First-principles data

Task: estimate the r2SCAN meta-GGA result for a hexagonal AlPtSc(10-13) slab in P63/mmc.
Answer: surface energy γ 1.51 J m-2